First-principles data

crystal; symmetry; case; functional; remark; surface energy [J/m²]
(010) Nb2Mo3Si10 surface; Fmmm; film thickness 8.0 Å; r2SCAN meta-GGA; -; 2.12
(110) Sr2AgGa surface; P4/mmm; film thickness 8.1 Å; DFT (PBEsol); -; 0.60
(110) SrPdTe surface; I41md; film thickness 9.4 Å; r²SCAN+rVV10; -; 0.71
(001) Mn5Ga6 surface; Immm; film thickness 17.7 Å; MACE-MPA-0 (machine-learned potential); -; 1.16
(100) Sn5As4P surface; I4/mmm; film thickness 8.0 Å; r²SCAN+SOC; doubtful: it includes the strain energy of another functional's geometry; 0.47
(11-20) Rb4KH5 surface; R-3m; film thickness 8.3 Å; r2SCAN meta-GGA; -; 0.28
PdSe2; Pa-3; (001) surface, 6.2 Å film; r2SCAN meta-GGA; -; 0.22
(100) FePd8 surface; I4/mmm; film thickness 8.2 Å; SevenNet-l3i5 (machine-learned potential); -; 1.38
(001) CsAuSe3 surface; C2/c; film thickness 10.6 Å; HSE06 hybrid DFT; -; 0.07
(110) Mg2SeTe surface; I-42d; film thickness 13.1 Å; r2SCAN meta-GGA; -; 0.45
(110) half-Heusler GdPdBi surface; -; film thickness 11.8 Å; DFT (PBEsol); -; 1.14
(001) KICl2 surface; C2/c; film thickness 8.7 Å; SevenNet-l3i5 (machine-learned potential); -; 0.05
(010) Ti3InN surface; C2/m; film thickness 4.1 Å; vdW-DF-cx; doubtful: it includes the strain energy of another functional's geometry; 1.98
Be2Zn3SSe4; I-4m2; (100) surface, 3.8 Å film; HISS; doubtful: it includes the strain energy of another functional's geometry; 0.31
Zr3RhCo2Ga3; P-62m; (10-10) surface, 18.0 Å film; HSE06 hybrid DFT; doubtful: it includes the strain energy of another functional's geometry; 2.26
(11-20) rhombohedral V2O3 surface; -; film thickness 4.8 Å; PET-OMat-S (machine-learned potential); -; 1.38
(110) SrCaO2 surface; P4/mmm; film thickness 22.3 Å; rigid-ion Morse (force field); -; 0.61
(100) CrFe3Ir4 surface; I4/mmm; film thickness 3.7 Å; PET-OMat-S (machine-learned potential); -; 2.77
(010) TiNiCu2 surface; P21/m; film thickness 3.8 Å; HSE06 hybrid DFT; doubtful: it includes the strain energy of another functional's geometry; 1.76
ZrTiGe; I4/mmm; (001) surface, 14.8 Å film; HSE06 hybrid DFT; doubtful: it includes the strain energy of another functional's geometry; 1.73
(11-20) SrPtSb surface; P-6m2; film thickness 9.0 Å; DFT (PBEsol); -; 0.95
Mg2Ga; P63/mmc; (0001) surface, 14.4 Å film; WC; doubtful: it includes the strain energy of another functional's geometry; 0.62
Ti2Ag5; I4/mmm; (110) surface, 10.2 Å film; HSE06 hybrid DFT; doubtful: it includes the strain energy of another functional's geometry; 1.39
(110) TaW2Mo4 surface; I4mm; film thickness 4.5 Å; EAM (force field); -; 2.24
Rh2B; Pnnm; (001) surface, 4.7 Å film; PET-MAD-S 1.6 (machine-learned potential); -; 2.66
(10-10) ZrNiAl-type ScRuSi surface; -; film thickness 11.9 Å; HISS+SOC; doubtful: it includes the strain energy of another functional's geometry; 2.54
(11-20) RbK2Bi surface; P-6m2; film thickness 12.4 Å; r²SCAN+D4; -; 0.26
(100) YGa4 surface; Imma; film thickness 4.4 Å; DFT (PBEsol); -; 1.01
Pd2Au8Al; C2/m; (100) surface, 13.8 Å film; DFT (PBEsol); -; 1.45
Sr2In2O5; C2/m; (100) surface, 14.4 Å film; r²SCAN+rVV10; -; 0.84
(010) CdHg2S3 surface; Imm2; film thickness 12.4 Å; DFT (PBEsol); -; 0.25
(11-20) Mg2Zn3Se4Te surface; R3m; film thickness 4.1 Å; WC; doubtful: it includes the strain energy of another functional's geometry; 0.36